| compound | symmetry | method | result |
|---|---|---|---|
| InRhNiZr | F-43m, no. 216 | r2SCAN | average net Bader charge per Zr atom 1.62 e; average net Bader charge per Ni atom -0.56 e; average net Bader charge per Rh atom -1.28 e; average net Bader charge per In atom 0.23 e |
| PaRbCs2F8 | I-4m2, no. 119 | r2SCAN | average net Bader charge per Cs atom 0.93 e; average net Bader charge per Rb atom 0.92 e; average net Bader charge per Pa atom 3.28 e; average net Bader charge per F atom -0.76 e |
| Y2Cs3Br9 | R-3c, no. 167 | r²SCAN+rVV10 | average net Bader charge per Cs atom 0.87 e; average net Bader charge per Y atom 2.06 e; average net Bader charge per Br atom -0.75 e |
| BaCu2Sn | R-3m | r2SCAN | average net Bader charge per Ba atom 1.22 e; average net Bader charge per Cu atom -0.34 e; average net Bader charge per Sn atom -0.54 e |
| C13H15NO5 | P-1, no. 2 | r²SCAN+rVV10 | average net Bader charge per C atom 0.38 e; average net Bader charge per H atom 0.05 e; average net Bader charge per O atom -1.01 e; average net Bader charge per N atom -0.68 e |
| Sn2In6Mg3 | P1, no. 1 | r2SCAN | average net Bader charge per Mg atom 1.43 e; average net Bader charge per In atom -0.50 e; average net Bader charge per Sn atom -0.65 e |
| SrCo2C2 | I4/mmm | r2SCAN | average net Bader charge per Sr atom 1.41 e; average net Bader charge per Co atom 0.47 e; average net Bader charge per C atom -1.17 e |
| RhPdTe3 | Cmc21, no. 36 | r2SCAN | average net Bader charge per Pd atom -0.14 e; average net Bader charge per Rh atom -0.19 e; average net Bader charge per Te atom 0.11 e |
| AlRb3F7 | P4/mbm, no. 127 | r2SCAN | average net Bader charge per Rb atom 0.92 e; average net Bader charge per Al atom 2.63 e; average net Bader charge per F atom -0.77 e |
| Bi2Pt2Mg5 | Cmce, no. 64 | r2SCAN | average net Bader charge per Mg atom 1.57 e; average net Bader charge per Pt atom -2.50 e; average net Bader charge per Bi atom -1.42 e |
| PdLaSi2 | Cmcm, no. 63 | r2SCAN | average net Bader charge per La atom 1.53 e; average net Bader charge per Pd atom -1.16 e; average net Bader charge per Si atom -0.18 e |
| Mo2EuGe2N | P4/mmm, no. 123 | r2SCAN | average net Bader charge per Eu atom 1.37 e; average net Bader charge per Mo atom 0.82 e; average net Bader charge per Ge atom -0.75 e; average net Bader charge per N atom -1.51 e |
| V2RhIr | P4/mmm | r2SCAN | average net Bader charge per V atom 1.12 e; average net Bader charge per Rh atom -0.89 e; average net Bader charge per Ir atom -1.36 e |
| PdCuP | F-43m | r2SCAN | average net Bader charge per Pd atom -0.07 e; average net Bader charge per Cu atom 0.40 e; average net Bader charge per P atom -0.33 e |
| Sr2Au4Sn3Bi | P-4m2 | r2SCAN | average net Bader charge per Sr atom 1.47 e; average net Bader charge per Au atom -0.98 e; average net Bader charge per Sn atom 0.29 e; average net Bader charge per Bi atom 0.12 e |
| Ca2Ni2Sn | C2/c | r2SCAN | average net Bader charge per Ca atom 1.32 e; average net Bader charge per Ni atom -0.91 e; average net Bader charge per Sn atom -0.81 e |